DFT results

## YCuMnTe3 [Cmcm]
r²SCAN+rVV10 results
elastic stiffness C11: 103 GPa
elastic stiffness C12: 9.5 GPa
elastic stiffness C13: 0.0 GPa
elastic stiffness C22: 27.2 GPa
elastic stiffness C23: 11.0 GPa
elastic stiffness C33: 79.1 GPa

## AuCuTi4N2 [P-6m2]
r2SCAN results
elastic stiffness C11: 317 GPa
elastic stiffness C12: 113 GPa
elastic stiffness C13: 109 GPa
elastic stiffness C33: 310 GPa

## NH4SnSO4F [P2_1/c]
r²SCAN+rVV10 results
elastic stiffness C44: 8.1 GPa
elastic stiffness C55: 14.9 GPa
elastic stiffness C66: 18.0 GPa
elastic stiffness C15: -3.0 GPa
elastic stiffness C25: -5.6 GPa
elastic stiffness C35: -4.6 GPa

## BiGaCrO6 [P42nm]
r2SCAN results
elastic stiffness C11: 255 GPa
elastic stiffness C12: 169 GPa
elastic stiffness C13: 152 GPa
elastic stiffness C33: 402 GPa
elastic stiffness C44: 56.7 GPa
elastic stiffness C66: 191 GPa